DFT results

Q: What does r2SCAN give for YZrPd2 in P4/mmm?
A: The width of the hyperbolic frequency range is 0.00 eV and the average interband dielectric loss factor ε″ over the 800–2500 nm band is 22.

Task: estimate the r2SCAN result for ScZr₂Cu in I4/mmm.
Answer: width of the hyperbolic frequency range 0.00 eV and average interband dielectric loss factor ε″ over the 800–2500 nm band 52

Q: What does r2SCAN give for Ni₈GeSi₂ in Immm?
A: The width of the hyperbolic frequency range is 0.00 eV and the average interband dielectric loss factor ε″ over the 800–2500 nm band is 51.

Task: estimate the r2SCAN result for Ca₃Y₃Pd₄ in Amm2.
Answer: width of the hyperbolic frequency range 0.00 eV and average interband dielectric loss factor ε″ over the 800–2500 nm band 41

Task: estimate the r2SCAN result for Ag₂F₃ in R3̄c.
Answer: width of the hyperbolic frequency range 0.07 eV and average interband dielectric loss factor ε″ over the 800–2500 nm band 3.2

Task: estimate the r2SCAN result for Rh₂PdSn₄ in C2/m.
Answer: width of the hyperbolic frequency range 0.00 eV and average interband dielectric loss factor ε″ over the 800–2500 nm band 34

Task: estimate the r2SCAN result for BaPd₆Sb₄ in P6̄m2.
Answer: width of the hyperbolic frequency range 0.00 eV and average interband dielectric loss factor ε″ over the 800–2500 nm band 41

Q: What does r2SCAN give for CaScMg6 in P-6m2?
A: The width of the hyperbolic frequency range is 0.00 eV and the average interband dielectric loss factor ε″ over the 800–2500 nm band is 42.

Q: What does r2SCAN+rVV10 give for InSn₄Te₅ in R3̄m?
A: The width of the hyperbolic frequency range is 0.00 eV and the average interband dielectric loss factor ε″ over the 800–2500 nm band is 31.

Task: estimate the r2SCAN result for NbMoRu in P4/nmm.
Answer: width of the hyperbolic frequency range 0.00 eV and average interband dielectric loss factor ε″ over the 800–2500 nm band 54

Q: What does r2SCAN give for YRh2Ga2 in P4/nmm?
A: The width of the hyperbolic frequency range is 0.00 eV and the average interband dielectric loss factor ε″ over the 800–2500 nm band is 40.

Q: What does r2SCAN give for La2MgGa3Al4 in P-4m2?
A: The width of the hyperbolic frequency range is 0.00 eV and the average interband dielectric loss factor ε″ over the 800–2500 nm band is 41.

Task: estimate the r2SCAN+rVV10 result for La₄SbAsTe₂ in P2/m.
Answer: width of the hyperbolic frequency range 0.00 eV and average interband dielectric loss factor ε″ over the 800–2500 nm band 3.0

Q: What does r2SCAN give for BaPd₂PtGa₄ in R3̄m?
A: The width of the hyperbolic frequency range is 0.10 eV and the average interband dielectric loss factor ε″ over the 800–2500 nm band is 31.

Q: What does r2SCAN give for BaCa₂Zn₃ in P4/mmm?
A: The width of the hyperbolic frequency range is 0.00 eV and the average interband dielectric loss factor ε″ over the 800–2500 nm band is 29.

Q: What does r2SCAN give for Ni₂PtP in Cmcm?
A: The width of the hyperbolic frequency range is 0.00 eV and the average interband dielectric loss factor ε″ over the 800–2500 nm band is 34.